{"compound": "first transition state in GeSn hydrolysis in liquid water, modeled as Ge-Sn bond breaking in the GeH2(OH)-SnH3 cluster", "system": "3 further explicit waters, in pure water, direct path with no adduct; at this point: Ge-O forms and Ge-Sn breaks", "method": "ωB97M-V/SMD//B3LYP-D4", "WBI(Ge–Sn_leaving)": 0.05, "IAO partial charge of the central Ge [e]": 1.19, "IAO partial charge of the leaving tin atom [e]": -0.22, "forming-bond Ge–O Wiberg index": 0.62}
{"compound": "reaction HBr* → Br* + H* on Mo/N-terminated β-Mo2N(001)", "method": "r2SCAN+rVV10//rev-vdW-DF2", "remark": "the same calculation in rev-vdW-DF2 missed its lab check; the saddle is mainly another motion than the bond's breaking", "forward barrier Ea,fwd, referenced to the adsorbed reactant [eV]": 0.02, "transition-state level on the energy profile, with the gas-phase reactant as zero [eV]": -0.60}
{"compound": "monoclinic HfO2", "space_group": "P21/c", "system": "Mg on Hf's site", "method": "r2SCAN with HSE06 band edges + a polaron self-interaction correction", "remark": "a charge may not be stable; the host's gap may be too narrow; the carriers probably lie mostly on the host's atoms", "(−1/−2) CTL above the VBM [eV]": 1.31, "(−1/−2) CTL below the CBM [eV]": 4.37}
{"compound": "polar orthorhombic (Pca21) Hf0.5Zr0.5O2 with Ce on 6.25% of the cation sites", "system": "(001) film at -3% biaxial strain, one quasi-random Hf15Zr15Ce2O64 cell, lowest unconstrained path found for polarization reversal in 32 formula units", "method": "r2SCAN+rVV10", "remark": "not checked against measurements; the path passes a structure below both polar states", "polarization switching barrier [meV per formula unit]": 29.7}
{"compound": "dissociative electron capture by gaseous SiH(SiH3)2 to form the SiH3SiH⁻ anion and neutral SiH3", "method": "PBE0-D3(BJ)//ωB97X-D3(BJ)", "remark": "not checked against measurements", "reaction threshold energy from thermochemistry at 0 K [eV]": 0.97}
{"compound": "H-containing amorphous SiBCN (8 at.% H, simulated as Si28B24N54C8H10)", "system": "reaction B-N + H2 → B-H + H-N of one molecule with one B-N bond, at one 1.55 Å bond of the attacked BN3 unit, selected for low transition-state energy, the leaving N bound to 2 B and 1 Si at 105° and 118° from the bond", "method": "r2SCAN+rVV10", "remark": "barely checked against measurements; the glass is a bond-switching model; this glass's gap and easiest reactions may be those of defects; probably about 0.2 eV too low, to judge by coupled cluster on molecules", "TS energy (relative to the isolated molecule and bare glass) [eV]": 0.64, "ΔE‡ relative to the molecule's lowest minimum beside the bond [eV]": 0.79}
{"compound": "monoclinic ZrO2", "space_group": "P21/c", "system": "Os on Zr's site, net spin 1 μB at charge -3 and 0 μB at charge -4, in a metastable form at charge -4", "method": "r2SCAN meta-GGA", "remark": "one charge is never the lowest (negative U); it has rearranged away from the named sites; one charge would lose its carrier to a band; the host also self-traps holes; such energies were too low in their lab check", "vertical transition energy for radiative hole capture, initial charge state -4 [eV]": 3.51}
{"compound": "InN", "space_group": "P63mc", "system": "I1 stacking fault on (0001), under 2% tensile biaxial strain in the plane", "method": "LDA on r2SCAN geometries", "remark": "not checked against measurements", "planar fault energy [mJ/m²]": 46.5}
{"compound": "single C-for-Si substitution 4.9 Å under the mixed Ni–Si termination of NiSi(111)", "system": "lattice parameters b < a < c", "method": "rev-vdW-DF2", "signed vertical distance of C above the clean slab's top atoms [Å]": -5.09, "shift of C from its lattice site [Å]": 0.26, "shortest C–Ni distance [Å]": 1.95, "atoms-in-molecules (AIM) charge of carbon [e]": -0.68, "maximum host-atom displacement [Å]": 0.47}
{"compound": "COS adsorbed on bare CoSi2(111), ending in a Si-Co-Si trilayer", "system": "coverage 0.91 per nm², intact", "method": "rev-vdW-DF2", "remark": "at best metastable, as a reacted form is lower in r2SCAN+rVV10", "shortest C_ads–Co_surf bond distance [Å]": 1.87}
{"compound": "YF3(010)", "system": "reaction Y(OCH3)2* + F* + Si(CH3)3(OCH3)(g) → Y(OCH3)3* + SiF(CH3)3(g) at a top Y atom (originally bonded to 8 F), 1.66 nm² cell", "method": "r2SCAN+rVV10", "remark": "not checked against measurements; a state may be metastable", "ΔE_uptake of the ligand [eV]": 0.34}
{"compound": "zinc-blende SiGe", "system": "complex formed by H in an interstitial position and a Si-site vacancy (H_i–V_Si), an ordered alloy, charge -1, C3v symmetry, local vibrational mode: the highest of 2, mainly a stretch of Ge-H", "method": "r2SCAN meta-GGA", "remark": "the ground state's spin is unsure; another spin is lower in r2SCAN", "anharmonic fundamental frequency in the independent-mode approximation [cm-1]": 1916, "anharmonic wavenumber of the first overtone [cm-1]": 3676, "anharmonic fundamental frequency with H replaced by D [cm-1]": 1392, "frequency ratio r = ω_H/ωD including anharmonicity": 1.376, "(ν_anh − ν_harm)/ν_harm [%]": -6.1}
{"compound": "dissociation of adsorbed CNH to adsorbed NH and C on the Rh(111) surface with atomic carbon preadsorbed at a coverage of 4.0 nm⁻²", "system": "1.01 nm² surface supercell", "method": "optB88-vdW//rev-vdW-DF2", "remark": "the same calculation in rev-vdW-DF2 missed its lab check on clean surfaces' barriers; the barrier may be too high, as the path starts above the reactants' lowest state; the layer rearranges into a higher form than its reference, and a lower one may exist", "forward barrier Ea,fwd, referenced to the adsorbed reactant [eV]": 2.02, "ΔETS relative to the clean surface (gas-phase reference for both) [eV]": 0.74}
{"compound": "reaction 1/2 [RuCl2(CO)3]2(g) + 1/2 Si2H6(g) → Ru(s) + SiCl2(g) + 3 CO(g) + 3/2 H2(g)", "method": "ωB97M(2) with measured sublimation enthalpies", "remark": "the same calculation in ωB97M-V missed its lab check", "reaction enthalpy at 298 K [eV]": 2.38}
{"compound": "orthorhombic HfZrO4", "space_group": "Cmmm", "system": "substitutional Mg impurity at the Zr site (Mg_Zr)", "method": "r2SCAN with HSE06 band edges + a polaron self-interaction correction", "ZPL position for electron capture by a center of charge -1 [eV]": 4.38, "dFC (electron capture, initial charge state -1) [eV]": 1.42, "avg. phonon energy (e⁻ capture at q = -1) [meV]": 50, "lower bound on the electron–phonon coupling strength (Huang–Rhys S) for electron capture at defect charge -1": 28.3, "classical barrier height Eb for radiationless electron capture at defect charge -1 [eV]": 1.54, "luminescence band width at 300 K for capture of an electron by the defect with charge -1 [eV]": 0.73}
{"compound": "diamond cubic Si", "system": "complex formed by O in an interstitial position and a substitutional B dopant (O_i–B_Si), charge -1, C1 but nearly Cs symmetry, local vibrational mode: the 4th highest of 5", "method": "r2SCAN meta-GGA", "squared amplitude of the normalized mass-weighted eigenvector on a Si atom 1.61 Å from the defect O": 0.42, "squared amplitude of the normalized mass-weighted eigenvector on a Si atom 1.62 Å from the defect O": 0.41, "KE(defect B)/KE(mode)": 0.12}
{"compound": "Ir(C2H4)(acac)/Ir(211)", "system": "acac: acetylacetonate", "method": "RPBE//rev-vdW-DF2", "remark": "the same calculation in rev-vdW-DF2 missed its lab check", "formation energy relative to Ir(s), CH4(g), H2O(g) and H2(g) [eV]": 7.57}
{"compound": "MoNi3", "space_group": "Pmmn", "system": "(001) top surface, current along [100], single crystal with fully diffuse surfaces, with the a axis shorter than b", "method": "r2SCAN + a Boltzmann size-effect model", "remark": "not checked against measurements; its bulk resistivity comes from a calculation that missed its lab check", "thin-film resistivity at 295 K and 5 nm thickness [μΩ cm]": 55.6, "thin-film resistivity at 295 K and 10 nm thickness [μΩ cm]": 50.1, "thin-film resistivity at 295 K and 20 nm thickness [μΩ cm]": 47.1}
{"compound": "(0001) surface of β-Si3N4 with 6.0 OH and 6.0 NH groups per square nanometre", "system": "reaction O-H* + RuCp2 → O-Ru(C5H5)* + CpH (RuCp2 = bis(cyclopentadienyl)ruthenium), 1.50 nm² surface unit cell", "method": "HSE06-D3(BJ)//r2SCAN+rVV10", "remark": "r2SCAN+rVV10 missed its lab check on barriers; the slab has a lower form", "activation barrier from the adsorbed state [eV]": 2.01, "apparent activation energy relative to the separated reactants [eV]": 1.30}
{"compound": "gaseous Ni(CO)3(OH2)", "system": "name: aquatricarbonylnickel", "method": "r2SCAN-D4//ωB97X-D3(BJ)", "remark": "not checked against measurements; the double hybrid and the other functionals disagree", "ionization energy without geometry relaxation [eV]": 8.25, "adiabatic ionization energy [eV]": 7.83}
{"compound": "the reaction SiCl2OCH(CH2N(CH3)2)(CH3)* → SiClOCH(CH2N(CH3)2)(CH3)* + Cl* on Si-terminated NiSi2(111)", "method": "r2SCAN+rVV10//rev-vdW-DF2", "remark": "the same calculation in rev-vdW-DF2 missed its lab check", "forward barrier Ea,fwd, referenced to the adsorbed reactant [eV]": 1.08}
{"compound": "the aqueous half-reaction [Co(NH3)6]³⁺ + e⁻ ⇌ [Co(NH3)6]²⁺", "method": "PBE0-D3(BJ)/SMD//B3LYP-D4 with no outer waters and a literature proton hydration energy", "remark": "the same calculation in ωB97M-V/SMD missed its lab check; the method's mean absolute error on like measurements is 0.38 V", "standard redox potential (vs. SHE) [V]": 0.50}
{"compound": "α-GeSe", "system": "substitutional P impurity at the Ge site (P_Ge)", "method": "r2SCAN+rVV10", "Bader charge of the P atom in charge state +1 [e]": 0.40, "Bader charge of the P atom in charge state -1 [e]": 0.04}
{"compound": "bare Mo(110)", "system": "reaction Ta(NMe2)5 → Ta(NMe2)4* + NMe2* (dissociative adsorption), 1.12 nm² cell", "method": "r2SCAN+rVV10", "remark": "not checked against measurements", "overall reaction energy, from the separated reactants to the product [eV]": -3.10, "reaction energy at the most stable site found, from separated reactants to product [eV]": -4.31}
{"compound": "gaseous WCl5(OH2)", "system": "name: aquapentachlorotungsten", "method": "ωB97M-V//ωB97X-D3(BJ)", "remark": "a structure keeps a stray imaginary mode", "energy of the optimised cation relative to the vertically ionised molecule [eV]": -0.26}
{"compound": "gaseous SiF2I2", "system": "name: difluorodiiodosilane", "method": "B2GP-PLYP-D3(BJ)//ωB97X-D3(BJ)", "remark": "not checked against measurements", "adiabatic electron affinity (AEA) [eV]": 1.30, "VDE (anion) [eV]": 2.66}
{"compound": "Co-doped polar orthorhombic ZrO2 (Pca2₁) with Co on 3.12% of cation sites and charge-compensating vacancies on 1.56% of O sites", "system": "stress-free, one Zr31CoO63 SQS, monodomain, 1 = long axis, 3 = polarization direction with fluorite as the nonpolar reference", "method": "r2SCAN+rVV10", "remark": "not checked against measurements", "elastic stiffness C44 [GPa]": 81, "elastic stiffness C55 [GPa]": 79, "elastic stiffness C66 [GPa]": 115}
{"compound": "polar orthorhombic ZrO2 whose cation sites are 6.25% Y and 6.25% Ga, with 3.12% of the O sites vacant to compensate", "system": "unstressed, disorder represented by a single Zr28Y2Ga2O62 quasirandom cell", "method": "GGA-PBEsol", "remark": "not checked against measurements", "orientationally averaged ε∞": 5.33}
{"compound": "cubic Cu", "space_group": "Fm-3m", "system": "W-P complex formed by replacing two Cu atoms with one W and one P, 108-site supercell, pair separation 4.45 Å, lattice-site separation 4.37 Å, 2 common host neighbors", "method": "r2SCAN meta-GGA", "remark": "this method missed its lab check on indium's pairs in Cu and Ag", "Eb (positive if bound) [eV]": 0.067}
{"compound": "silanol-terminated SiO2 (α-cristobalite, (101) face) with 4.9 single ≡Si–OH sites per nm²", "system": "O atom (in a molecule with no bond to the surface; bonded to 2 H; accepting 2 H bonds from O, donating an H bond to O) of intact adsorbed H2O, adsorbed at a surface density of 0.61 × 10¹⁴ per cm²", "method": "r2SCAN ΔSCF on r2SCAN+rVV10 geometries", "remark": "its lab check passed, but had no case like this", "oxygen 1s ionisation energy referred to the adsorbate-free surface's vacuum level after calibration against a single measured line [eV]": 539.80, "binding energy offset of the oxygen 1s photoemission peak from the substrate's own peak [eV]": 1.83, "initial-state contribution to the O 1s core-level shift relative to the substrate peak [eV]": 0.77, "final-state (screening) contribution to the O 1s binding energy shift from the substrate line [eV]": 1.06}
{"compound": "IGZO", "space_group": "P2/m, #10", "system": "Tc substituting for Ga, with its cations ordered, net spin 3 μB at charge +1 and 4 μB at charge 0", "method": "HSE06 + one-dimensional multiphonon theory", "remark": "other routes probably dominate; such values missed their lab check badly, and real capture can be far faster", "direct nonradiative multiphonon electron capture cross section at T = 300 K, initial charge state +1 [cm²]": 9.2e-17, "direct nonradiative multiphonon electron capture cross section at T = 150 K, initial charge state +1 [cm²]": 2.7e-18, "direct nonradiative multiphonon electron capture cross section at T = 450 K, initial charge state +1 [cm²]": 4.5e-16, "Cn (300 K, direct multiphonon capture, defect charge q = +1 before capture) [cm³/s]": 2.2e-09, "thermal activation energy of σn near 300 K, electron capture at q = +1 [eV]": 0.12, "hole trapping cross-section at 300 K, direct multiphonon mechanism, trap charge 0 before capture [cm²]": 9e-23}
{"compound": "free pair of neutral sulfur and niobium atoms", "system": "collision: head-on, energy: CM frame, electronic state: lowest found", "method": "scalar-relativistic MP2", "remark": "not checked against measurements", "minimum approach distance at an energy of 1 eV [Å]": 1.627, "minimum approach distance at an energy of 3 eV [Å]": 1.579, "minimum approach distance at an energy of 10 eV [Å]": 1.464, "minimum approach distance at an energy of 30 eV [Å]": 1.281, "minimum approach distance at an energy of 100 eV [Å]": 1.026, "minimum approach distance at an energy of 300 eV [Å]": 0.784}